- BN in F-43m, C on B's site next to C on B's site, charge -1, spin 1/2, about C1 symmetry, nucleus: B with 4 N at 1.49 to 1.59 Å, 2.81 Å from the atom with the most spin: DD-PBE0 on HSE06 geometries (remark: this charge is never the stable one) isotropic ¹¹B hyperfine coupling a -8.79 MHz, axial ¹¹B hyperfine coupling b (A∥ = a + 2b) 1.44 MHz, quadrupole coupling eQVzz/h of ¹¹B -0.85 MHz, net spin on the atom (in its Voronoi cell) 0.004 electrons